With HSE, we obtain for Si replacing Y in bixbyite Y<sub>2</sub>O<sub>3</sub> (at the Y site with 6 O neighbors (average distance 2.28 Å), spin moment 0 μB in the +1 charge state and 1 μB in the 0 charge state) (remark: one charge is never the lowest (negative U); the host also self-traps holes; such energies were too low in their lab check) a vertical emission energy if radiative (hole capture at charge 0) of 3.79 eV. Calculations on a pair made of B replacing C and a missing Si atom in 4H-SiC (h site of Si, k site of C, net magnetization 1 μB in the +2 charge state and 0 μB in the +1 charge state, +1 charge state in a metastable structure) with HSE (remark: it has rearranged away from the named sites; a lower state was found; one charge is never the lowest (negative U); the same atoms are lower as another defect; such energies were too low in their lab check) yield a vertical emission energy if radiative (electron capture at charge +2) of 1.46 eV, a vertical photoionization energy (electron release from charge +1) of 2.12 eV, a vertical emission energy if radiative (hole capture at charge +1) of 1.02 eV and a vertical photoionization energy (hole release from charge +2) of 1.68 eV. With HISS, we obtain for Pb replacing Zr in monoclinic ZrO<sub>2</sub> (overall spin moment 1 μB when the defect charge is +1, 0 μB when it is 0) (remark: such values missed their lab check) a vertical emission energy if radiative (electron capture at charge +1) of 3.93 eV. With DD-r2SCAN, we obtain for a pair made of Ga replacing Si and a missing Ge atom in zinc-blende SiGe [F-43m] (ordered-alloy cell, N↑ − N↓ equivalent to 0 μB with defect charge +1 and 1 μB with defect charge 0) (remark: the same atoms are lower as another defect; such values missed their lab check) a vertical emission energy if radiative (electron capture at charge +1) of 0.93 eV and a vertical photoionization energy (hole release from charge +1) of 0.17 eV. With r²SCAN, we obtain for a pair made of S replacing N and a missing Al atom in aluminum nitride (AlN) (overall spin moment 1 μB when the defect charge is -1, 0 μB when it is -2) (remark: such energies were too low in their lab check) a vertical emission energy if radiative (electron capture at charge -1) of 2.19 eV, a vertical photoionization energy (electron release from charge -2) of 3.49 eV, a vertical emission energy if radiative (hole capture at charge -2) of 1.42 eV and a vertical photoionization energy (hole release from charge -1) of 2.71 eV. With HSE, we obtain for In on Si's site next to Zn on Si's site in diamond cubic Si [Fd-3m] (net spin 1 μB at charge 0 and 0 μB at charge -1) (remark: such energies were too low in their lab check) a vertical emission energy if radiative (electron capture at charge 0) of 0.84 eV, a vertical photoionization energy (electron release from charge -1) of 0.93 eV, a vertical emission energy if radiative (hole capture at charge -1) of 0.21 eV and a vertical photoionization energy (hole release from charge 0) of 0.30 eV. With r²SCAN, we obtain for Cr replacing Hf in hafnium zirconium oxide (HfZrO<sub>4</sub>) [Pc] (overall spin moment 3 μB when the defect charge is -1, 4 μB when it is -2) (remark: the host also self-traps holes; such energies were too low in their lab check) a vertical emission energy if radiative (hole capture at charge -2) of 2.47 eV. Calculations on Tc replacing Si in low quartz (SiO<sub>2</sub>) (overall spin moment 3 μB when the defect charge is 0, 4 μB when it is -1) with HSE (remark: such energies were too low in their lab check) yield a vertical emission energy if radiative (electron capture at charge 0) of 1.28 eV, a vertical photoionization energy (electron release from charge -1) of 4.45 eV, a vertical emission energy if radiative (hole capture at charge -1) of 3.37 eV and a vertical photoionization energy (hole release from charge 0) of 6.54 eV.